First-principles data

orthorhombic ZnCd2Te2Se [Cmc21, #36] | G0W0 from r2SCAN (with r2SCAN's spin-orbit coupling added) | computed lowest direct energy gap at the G0W0 level including spin–orbit interaction 1.90 eV | computed G₀W₀+SOC gap difference Eg(direct) − Eg(fundamental) 0.00 eV
orthorhombic SiSe (silicon monoselenide) [Cmc21, #36] | HSE06+D3 | average volume per atom 23.2 Å^3/atom
orthorhombic Pd2MgLi3 [Pmm2, #25] | r2SCAN+rVV10 | net magnetization 0.00 Bohr magnetons per atom
tetragonal Zn4KP3 [P4/mmm, #123] | r²SCAN | mass density 4.09 g cm⁻³ | decomposition energy ΔEd (compound minus competing phases) 11 meV/atom | cohesive energy (E_coh) 2.51 eV atom⁻¹
monoclinic Zr4ScN [C2/c, #15] | r²SCAN | mass density 5.77 g cm⁻³ | decomposition energy ΔEd (compound minus competing phases) 64 meV/atom | cohesive energy (E_coh) 5.93 eV atom⁻¹ | D(EF) 0.96 per eV per atom
wurtzite-derived magnesium germanium nitride | r²SCAN | net magnetization 0.00 Bohr magnetons per atom
Tl2Mg(CO3)2 [R-3m] | r2SCAN+rVV10 | net magnetization 0.00 Bohr magnetons per atom
tetragonal In2Rh2Th [P4/nmm, #129] | r²SCAN | average volume per atom 21.4 Å^3/atom
orthorhombic Mo2Ca3O7 (100) surface [Cmc21, #36] | r²SCAN | surface formation energy 0.90 J/m^2
NbCuSi2 [P4/nmm] | r²SCAN | incompressibility 173 GPa
tetragonal Ir3Ni [I4/mmm, #139] | r²SCAN | mass density 19.65 g cm⁻³ | decomposition energy ΔEd (compound minus competing phases) 18 meV/atom | cohesive energy (E_coh) 6.50 eV atom⁻¹ | D(EF) 1.00 per eV per atom
triclinic V8CuBi7O32 [P1, #1], ISPIN = 1 | r²SCAN | mass density 6.36 g cm⁻³ | cohesive energy (E_coh) 5.12 eV atom⁻¹